an isolated pair of neutral Kr and Nb atoms (lowest electronic state found, classical scattering by the repulsive part of the potential, by centre-of-mass energy) was studied in scalar-relativistic LDA (remark: not checked against measurements), where its momentum-transfer cross section (at 100 eV) equals 4.90 Å², its momentum-transfer cross section (at 300 eV) equals 3.02 Å², its momentum-transfer cross section (at 1000 eV) equals 1.59 Å² and its momentum-transfer cross section (at 3000 eV) equals 0.832 Å².

an isolated neutral N–Si atom pair (lowest electronic state found, classical scattering by the repulsive part of the potential, by centre-of-mass energy) was studied in scalar-relativistic Hartree-Fock (remark: not checked against measurements), where its momentum-transfer cross section (at 100 eV) equals 2.00 Å², its momentum-transfer cross section (at 300 eV) equals 0.990 Å² and its momentum-transfer cross section (at 1000 eV) equals 0.412 Å².

Within scalar-relativistic Hartree-Fock, an isolated neutral Lu–Pt atom pair (lowest electronic state found, classical scattering by the repulsive part of the potential, by centre-of-mass energy) (remark: not checked against measurements) is found to have a momentum-transfer cross section (at 100 eV) of 5.19 Å², a momentum-transfer cross section (at 300 eV) of 3.51 Å², a momentum-transfer cross section (at 1000 eV) of 2.14 Å² and a momentum-transfer cross section (at 3000 eV) of 1.27 Å².

Within scalar-relativistic LDA, an isolated neutral Sc–Sb atom pair (lowest electronic state found, classical scattering by the repulsive part of the potential, by centre-of-mass energy) (remark: not checked against measurements) is found to have a momentum-transfer cross section (at 100 eV) of 4.67 Å², a momentum-transfer cross section (at 300 eV) of 2.80 Å², a momentum-transfer cross section (at 1000 eV) of 1.44 Å² and a momentum-transfer cross section (at 3000 eV) of 0.726 Å².

an isolated neutral Ti–Co atom pair (lowest electronic state found, classical scattering by the repulsive part of the potential, by centre-of-mass energy) was studied in scalar-relativistic r2SCAN (remark: not checked against measurements), where its momentum-transfer cross section (at 100 eV) equals 2.84 Å², its momentum-transfer cross section (at 300 eV) equals 1.79 Å², its momentum-transfer cross section (at 1000 eV) equals 0.995 Å² and its momentum-transfer cross section (at 3000 eV) equals 0.509 Å².

an isolated neutral H–Hg atom pair (lowest electronic state found, classical scattering by the repulsive part of the potential, by centre-of-mass energy) was studied in scalar-relativistic LDA (remark: not checked against measurements), where its momentum-transfer cross section (at 100 eV) equals 1.23 Å², its momentum-transfer cross section (at 300 eV) equals 0.613 Å², its momentum-transfer cross section (at 1000 eV) equals 0.239 Å² and its momentum-transfer cross section (at 3000 eV) equals 0.0878 Å².

an isolated pair of neutral Tc and Pd atoms (lowest electronic state found, classical scattering by the repulsive part of the potential, by centre-of-mass energy) was studied in scalar-relativistic PBE0 (remark: not checked against measurements), where its momentum-transfer cross section (at 100 eV) equals 4.58 Å², its momentum-transfer cross section (at 300 eV) equals 3.04 Å², its momentum-transfer cross section (at 1000 eV) equals 1.80 Å² and its momentum-transfer cross section (at 3000 eV) equals 0.980 Å².

an isolated neutral Mn–Br atom pair (lowest electronic state found, classical scattering by the repulsive part of the potential, by centre-of-mass energy) was studied in scalar-relativistic PBE0 (remark: not checked against measurements), where its momentum-transfer cross section (at 100 eV) equals 3.86 Å², its momentum-transfer cross section (at 300 eV) equals 2.38 Å², its momentum-transfer cross section (at 1000 eV) equals 1.26 Å² and its momentum-transfer cross section (at 3000 eV) equals 0.623 Å².